| Crystal | Space group | Functional | Formation enthalpy [eV atom⁻¹] | experiment |
|---|---|---|---|---|
| Ni3Si | Pm-3m, cubic | PBEsol on r2SCAN geometries | -0.5 | formation enthalpy = -35.5 kcal/mol (β', cubic) |